Simulation summary

Calculations on the band of the rock of GeH3 bonded to Ge (2 modes per cell) at the reacting site before the step GeH3* → GeH* + H2(g) (at two bonded surface atoms (Ge-GeH3 and Ge-H)) on otherwise hydrogen-covered germanium (110) face (in-plane cell area of 1.4 nm²) with rev-vdW-DF2 (remark: not checked against measurements) yield an out-of-plane IR intensity per cell of 1.8 km/mol.

Calculations on the band of the C-C stretch of CH bonded to two C (mixed with the bend of CH bonded to two C; the highest in wavenumber of 3 such; 2 modes per cell) at the reacting site after the step O-H* + SiPh(OMe)3 → O-SiPh(OMe)2* + MeOH on hydroxylated α-Al2O3(0001), with 15.3 bridging OH per nm² (1.4 nm² cell) with rev-vdW-DF2 (remark: not checked against measurements; the product may have lower forms) yield an out-of-plane IR intensity per cell of 0.2 km/mol.

With r²SCAN+rVV10, we obtain for the band of the C-C stretch of CH3 bonded to C (mixed with the rock of CH3 bonded to C; the higher in wavenumber of 2 such; one mode per cell) at the reacting site before the step O-Hf(NEtMe)(OH)2* + H2O → O-Hf(OH)3* + HNEtMe (earlier: Hf(NEtMe)4 binds at O-H and loses NEtMe as HNEtMe, then H2O replaces the grafted group's NEtMe with OH, releasing HNEtMe (twice)) on (101)-oriented alpha-cristobalite SiO2 with 4.9 Q3 Si-OH surface sites per nm² (in-plane cell area of 1.6 nm²) (remark: not checked against measurements) an out-of-plane IR intensity per cell of 0.0 km/mol.

Calculations on the band of the antisymmetric C-H stretch of CH3 bonded to Si (6 modes per cell) at the reacting site after the step SiMe3(NMe2) → SiMe3* + NMe2* on bare InAs(110) (1.6 nm² cell) with rev-vdW-DF2 (remark: not checked against measurements; the product may have lower forms) yield an out-of-plane IR intensity per cell of 13 km/mol.

With PBEsol, we obtain for the band of the rock of CH3 bonded to C (mixed with the C-C stretch of CH3 bonded to C; rock of CH3 bonded to N; the lower in wavenumber of 2 such; 3 modes per cell) at the reacting site after the step Hf(NEtMe)4 → Hf(NEtMe)3* + NEtMe* on clean p(2×2)-reconstructed Si(100) surface with asymmetric dimers (in-plane cell area of 1.2 nm²) (remark: not checked against measurements; the product may have lower forms) an out-of-plane IR intensity per cell of 0.4 km/mol.

With PBEsol, we obtain for the band of the antisymmetric N-H stretch of NH2 bonded to Si (the lower in wavenumber of 2 such; one mode per cell) at the reacting site before the step N-H* + SiMe3(NMe2) → N-SiMe3* + HNMe2 on Si3N4 (amorphous, surface NH2: 4.3 nm⁻², surface NH: 4.3 nm⁻²) (in-plane cell area of 1.2 nm²) (remark: not checked against measurements; one small patch, and a learned potential made the glass) an out-of-plane IR intensity per cell of 1.0 km/mol.

Calculations on the band of the bend of CH bonded to two C and Ru (mixed with the C-C stretch of CH bonded to two C and Ru; the highest in wavenumber of 6 such; 2 modes per cell) at the reacting site after the step RuCp2 → C10H9Ru* + H* (RuCp2 dissociates at a C-H bond of a ring) on clean Ru(0001) (in-plane cell area of 1.0 nm²) with r²SCAN+rVV10 (remark: not checked against measurements; the product may have lower forms) yield an out-of-plane IR intensity per cell of 0.4 km/mol.

Calculations on the band of the bend of OH bonded to Ga and In (the highest in wavenumber of 4 such; one mode per cell) at the reacting site before the step O-H* + O-AlCl2* → (O)2AlCl* + HCl (earlier: AlCl3 monomer binds at O-H and loses Cl as HCl) on amorphous InGaZnO4 surface with 6.9 OH groups per nm² (in-plane cell area of 1.2 nm²) with PBEsol (remark: not checked against measurements; one small patch, and a learned potential made the glass; other bonds also changed, which the equation doesn't show; rough, from few k-points) yield an in-plane IR intensity per cell (x + y) of 100 km/mol.

Calculations on the band of the scissor of CH2 bonded to C and Ir (one mode per cell) at the reacting site after the step Ru(EtCp)2 → C14H17Ru* + H* (Ru(EtCp)2 dissociates at a C-H bond of an ethyl's CH3) on Ir(111), with a quarter layer of O in fcc hollows (2×2) (in-plane cell area of 1.0 nm²) with PBEsol (remark: not checked against measurements; the product may have lower forms) yield an out-of-plane IR intensity per cell of 0.1 km/mol.

With PBEsol, we obtain for the band of the symmetric Si-Cl stretch of Cl bonded to Si (mixed with the Hf-O stretch of O bonded to three Hf and Si; skeletal bend at Si bonded to two Cl, two O and Si; the lower in wavenumber of 2 such; one mode per cell) at the reacting site after the step O-H* + Si2Cl6 → O-Si(SiCl3)Cl2* + HCl (SiCl3 = trichlorosilyl) on hydroxylated monoclinic HfO2(-111), with 2.3 terminal OH and 2.3 bridging OH per nm² (1.3 nm² cell) (remark: not checked against measurements; the product may have lower forms) an out-of-plane IR intensity per cell of 11 km/mol.

With PBEsol, we obtain for the band of the Al-O stretch of OH bonded to Al and Mo (one mode per cell) at the reacting site after the step O-H* + MoO2Cl2 → O-MoO2Cl* + HCl on AlN(10-10), with one OH on each top Al and one H on each top N (0.9 nm² cell) (remark: not checked against measurements; the product may have lower forms) an out-of-plane IR intensity per cell of 18 km/mol.

Calculations on the band of the O-H stretch of weakly hydrogen-bonded OH bonded to Hf and two La (one mode per cell) at the reacting site before the step O-H* + O-HfCl3* → (O)2HfCl2* + HCl (earlier: HfCl4 binds at O-H and loses Cl as HCl) on hydroxylated h-La2O3(0001) (10.0 OH nm⁻²) (in-plane cell area of 1.2 nm²) with rev-vdW-DF2 (remark: not checked against measurements; one of several forms of this termination) yield an out-of-plane IR intensity per cell of 6.8 km/mol.

With r²SCAN+rVV10, we obtain for the band of the rock of CH3 bonded to two Rh (the lower in wavenumber of 2 such; one mode per cell) at the reacting site before the step Me* + H* → CH4 (earlier: CH4 dissociates at a bond to H) on bare Rh(111) (1.0 nm² cell) (remark: not checked against measurements) an out-of-plane IR intensity per cell of 0.0 km/mol.

With PBEsol, we obtain for the band of the in-plane vibration of H bonded to three Mo (the lower in wavenumber of 2 such; one mode per cell) at the reacting site after the step aniline → NHPh* + H* (aniline dissociates at a bond to H) on clean Mo(110) (in-plane cell area of 1.1 nm²) (remark: not checked against measurements; the product may have lower forms) an out-of-plane IR intensity per cell of 1.5 km/mol.

Calculations on the band of the twist of CH2 bonded to C and Ru (mixed with the rock of CH2 bonded to C and Ru; 2 modes per cell) at the reacting site after the step Ru(dmbd)(CO)3 → Ru(dmbd)(CO)2* + CO* (dmbd = 2,3-dimethylbutadiene) on clean W(110) (in-plane cell area of 1.1 nm²) with rev-vdW-DF2 (remark: not checked against measurements; the product may have lower forms) yield an out-of-plane IR intensity per cell of 2.4 km/mol.